Computed values

| Compound | Functional | Interfacial energy [J m-2] |
|---|---|---|
| TaSi2 on CdS(10-10) | r2SCAN | 1.67 |
| Lu/AlSb (110) interface | r2SCAN | -1.40 |
| RhGe/Si (111) interface | r2SCAN | -0.138 |
| Be/InAlAs2 (001) interface | r2SCAN | 1.52 |
| CoAl/Si (001) interface | r2SCAN | 0.982 |
| TiGe2/Ga2AsSb (110) interface | r2SCAN | 0.808 |
| Ag/Cd2SeTe (110) interface | r2SCAN | 0.659 |
| Al/AlP (110) interface | r2SCAN | 1.22 |